| Formula | System | Functional | Remark | log₁₀ of the reaction probability per gas-surface collision at 300 °C, without blocking by the layer |
|---|---|---|---|---|
| reaction Mo(PhEt)2* → Mo(PhEt)* + PhEt* on Mo(110) precovered with 9.1 H per nm² | 1.75 nm² cell, PhEt: ethylbenzene | harmonic transition-state theory on rev-vdW-DF2 | this method missed its lab check on clean surfaces' barriers; the path may rise further; any barrier to entering the layer is left out; only an estimate, as no saddle converged; may be too fast, as any rise to the separated fragments isn't counted | 0.0 |
| reaction RuCp2* → Ru(cyclo[CCHCHCHCH])(Cp)* + H* on Ru(0001) precovered with 10.1 O per nm² | cell cross-section 1.59 nm^2 | harmonic transition-state theory on optB88-vdW//rev-vdW-DF2 | the same calculation in rev-vdW-DF2 missed its lab check on clean surfaces' barriers; the barrier may be too low, as DFT didn't follow the whole path; any barrier to entering the layer is left out; may be too fast, as any rise to the separated fragments isn't counted | 0.0 |